DFT results

Formula & Case & Functional & Remark & Result \\
\hline
Ruddlesden–Popper (RP) compound Sr5Ti4O13 & (001) film clamped to the lattice of SrMoO3, space group Cmc21 & r²SCAN+rVV10 & not checked against measurements & ECN of Ti 5.7; max. Ti displacement from ideal site 0.13 Å; max. O displacement from ideal site 0.09 Å \\
non-polar orthorhombic (Pbcn) HfO2 with Ti on 6.25% of the cation sites & clamped to the polar phase's (001) plane at -1% biaxial strain, in its own lowest orientation, one quasi-random Hf30Ti2O64 cell & r²SCAN+rVV10 & - & effective coordination number (ECN) of Ti 5.6; mean bond length around Ti 1.972 Å; effective coordination number (ECN) of Hf 5.8; mean bond length around Hf 2.083 Å; effective coordination number (ECN) of O 2.9; mean bond length around O 2.074 Å \\
rutile-phase TiO2 containing 2 Al in place of Ti and 1 vacant O site per 8 formula units & (001) film, biaxial strain ε = 0%, minimum-energy configuration among those sampled, Cm space group & r²SCAN+rVV10 & not checked against measurements & ECN of Ti 5.4; max. Ti displacement from ideal site 0.44 Å; max. O displacement from ideal site 0.28 Å \\
perovskite SrTiO3 with 1 Si for Ti in 8 formula units & stress-free, space group R-3 & r²SCAN+rVV10 & not checked against measurements & ECN of Ti 5.9; max. Ti displacement from ideal site 0.00 Å; mean bond distance around Si 1.839 Å; shortest Si bond length 1.839 Å; ECN of Si 6; max. Si displacement from ideal site 0.00 Å \\